bare Mo(110) versus α-cristobalite SiO2(101) with 4.9 single silanols per nm², initial uptake of MoO2Cl2 after the inhibitor (dimethylamino)trimethylsilane (100 Pa; a layer with a one-molecule gap in each cell wherever it stays), under 10 Pa of precursor; transition-state theory on rev-vdW-DF2//r2SCAN+rVV10 (no better than guessing on published processes) (remark: this method missed its lab check on sticking probabilities; first steps on ideal surfaces, not a film's selectivity; this approach missed its lab check on selectivity; uptake on Mo(110) may be too high; uptake on hydroxylated cristobalite may be too high); log10 of the uptake rate on Mo(110) over that on hydroxylated cristobalite (250 °C) 6.9; log10 of the uptake rate on Mo(110) over that on hydroxylated cristobalite (400 °C) 6.5; log10 of the uptake rate on Mo(110) over that on hydroxylated cristobalite (550 °C) 6.2
the Σ29 (520)[001] symmetric tilt grain boundary in CsCl-type RhAl; r2SCAN (remark: not checked against measurements); W_sep (work of separation) 3.25 J m⁻²
amorphous Si3N4 with 4.3 NH2 and 4.3 NH per nm², reaction Mo(CO)6 → Mo(CO)5* + CO, 1.16 nm² cell; r2SCAN+rVV10 (remark: not checked against measurements; its edge-sharing tetrahedra may be unusually reactive; one patch of a glass that a learned potential made; the slab has a lower form); energy change of reaction from isolated reactants to adsorbed products -0.36 eV; net reaction energy with reactants and products at infinite separation -0.04 eV; desorption energy of the gaseous by-product 0.32 eV
Er-doped, O-deficient tetragonal Hf0.5Zr0.5O2 (P42/nmc) with Er on 6.25% of cation sites and compensating vacancies on 1.56% of O sites, lattice-matched to the polar phase's (001) plane under +2% biaxial strain, own minimum-energy orientation, cation disorder from a single Hf15Zr15Er2O63 SQS; r2SCAN+rVV10 (remark: not checked against measurements; the tetragonal cell is distorted, and is tetragonal only on average); short lattice constant of the pseudocubic cell 5.150 Å; second-longest pseudocubic lattice parameter 5.156 Å; longest pseudocubic lattice constant 5.366 Å
the gas-phase dissociative ionization e⁻ + Ir(MeCp)(C2H4)2 → Ir(C2H4)2⁺ + MeCp + 2 e⁻; PBE0-D3(BJ)//ωB97X-D3(BJ) (remark: not checked against measurements; a ground state's spin is unsure); Eth (thermochemical, 0 K) 11.16 eV
gaseous Fe(acac)2, name: bis(acetylacetonato)iron; B2GP-PLYP-D3(BJ)//ωB97X-D3(BJ) (remark: not checked against measurements); vertical ionization potential 7.27 eV; IP_ad 6.82 eV; EA_ad -0.06 eV
amorphous In-Ga-Zn oxide (In:Ga:Zn = 3:1:2), O atom (bonded to 2 In and 1 Ga; 3.12 Å from the defect) at an O vacancy (charge 0; the missing O was bonded to 3 In; nearest metals In at 1.8 Å, In at 1.8 Å, In at 2.1 Å, Ga at 3.6 Å and Zn at 3.7 Å); r2SCAN (remark: not checked against measurements; a learned potential made the glass; with the core hole its sign may differ); initial-state ΔBE(O 1s) vs. the O mean in the defect-free film -0.15 eV; change in the atom's initial-state O 1s binding energy on introducing the defect 0.03 eV
TaF5 on clean Ir(111), 0.98 intact molecules per nm²; rev-vdW-DF2 (remark: the same calculation in r2SCAN+rVV10 missed its lab check; counts from the monomer, though the vapour can be largely dimers); E_slab+ads − E_slab − E_ads,free -0.48 eV
the gas-phase abstraction Ir(MeCp)(chd) + CH3 → Ir(cyclo[C(CH2)CHCHCHCH])(chd) + CH4, chd: 1,3-cyclohexadiene; transition-state theory with Eckart tunneling on PBE0-D3(BJ)//ωB97X-D3(BJ) (remark: not checked against measurements); log10 k_HPL at 100 °C (k in cm³/molecule/s) -17.2; log10 k_HPL at 200 °C (k in cm³/molecule/s) -16.6; log10 k_HPL at 300 °C (k in cm³/molecule/s) -16.1; log10 k_HPL at 400 °C (k in cm³/molecule/s) -15.7
gaseous BCl3; PBE0-D3(BJ); magnitude of the dipole moment 0.00 D; HOMO level -9.11 eV; calculated frontier orbital energy gap 7.33 eV; zero point energy 20.2 kJ mol⁻¹; standard entropy S° at 298 K 290 J/(mol K); harmonic frequency of the strongest IR band 973 cm⁻¹
diamond cubic elemental silicon (Fd-3m), substitutional cobalt (CoSi), charge 0, spin 1/2, about C3v symmetry, nucleus: Si with 4 Si at 2.35 to 2.36 Å, 5.91 Å from the atom with the most spin, mean of 3 alike; PBEsol on HSE06 geometries (remark: not fully relaxed; another electronic state than HSE06's; may be spin-contaminated; the isotropic part lacks core polarization); isotropic hyperfine interaction with the ²⁹Si nucleus -17.0 MHz; ²⁹Si anisotropic hyperfine parameter b (with A∥ = a + 2b) -2.86 MHz
bare Cu(111), reaction Ru(tmm)(CO)3 → Ru(CO)3* + tmm* (Ru(tmm)(CO)3 = tricarbonyl(trimethylenemethane)ruthenium) at a full inhibitor layer of butylamine (bound by BuNH2 → C4H10N* + ½ H2; 6.1 per nm²), 1.48 nm² cell; optB88-vdW//r2SCAN+rVV10 (remark: not checked against measurements; a surface atom is drawn up, over an unknown barrier; from a constrained structure, not a true saddle; its electronic state is in doubt); ETS relative to the separated reactants 2.66 eV; activation barrier relative to the adsorbed state 3.06 eV; shift of the transition-state energy by the inhibitor, inhibited less uninhibited surface, each at its best site 2.76 eV